{"formula": "Ba5Sb4", "sg": "Cmce", "case": "Ge on Sb's site, site 8f at 0 0.11 0.61", "xc": "r²SCAN+rVV10 with HSE06 band edges", "remark": "further charges may be stable", "trap level Et − Ev (0/-) [eV]": 0.13, "trap depth Ec − Et (0/-) [eV]": 0.60}